DFT results

r2SCAN-D4//ωB97X-D3(BJ) run on gas-phase dissociative ionization e⁻ + SiPhCl2 → SiPhCl⁺ + Cl + 2 e⁻ (remark: not checked against measurements) finished: thermochemical threshold at 0 K = 11.44 eV
r2SCAN run on amorphous In-Ga-Zn oxide (In:Ga:Zn = 1:1:2), Ga atom (neighbours O at 1.81, 1.83 and 1.84 Å; nearest metal Ga at 3.16 Å; 1.81 Å from the defect) with the most spin in its sphere at an O vacancy (charge +1; the missing O was bonded to 1 Ga and 3 Zn; nearest metals Ga at 1.8 Å, Zn at 2.1 Å, Zn at 2.2 Å, Zn at 2.2 Å and In at 2.9 Å) (remark: not checked against measurements; a learned potential made the glass; it may ionize in a larger cell; this method's Ga and In couplings were 30 to 70% too small in two measured radicals; the isotropic part lacks core polarization; this form is never the stable one in HSE06) finished: Fermi contact term of the ⁶⁹Ga nucleus = 939 MHz, principal value of A(⁶⁹Ga) with the smallest magnitude = 894 MHz, intermediate-magnitude principal component of the gallium-69 hyperfine interaction = 899 MHz, principal ⁶⁹Ga HFCC (largest in magnitude) = 1022 MHz
ωB97M-V/SMD//B3LYP-D4 with 12 explicit outer waters run on aqueous-phase [Al(C4H2O4)(H2O)4]+, octahedral, singlet, ligand bound by 2 carboxyl O; ligand, in any protonation state: maleate finished: net IAO charge on the outer-sphere waters = 0.52 e
r2SCAN+rVV10 run on otherwise H-covered Si(110), band of the Si-H stretch of SiH bonded to Ge and two Si (one mode per cell) at the reacting site before the step SiH2Cl2(g) → SiH2Cl* + Cl* (at two bonded surface atoms (bare Ge and bare Ge)), 1.3 nm² cell (remark: not checked against measurements; this method's intensities are noisy on Si and Ge, and weak ones by twofold or more) finished: out-of-plane IR intensity per cell = 4.8 km/mol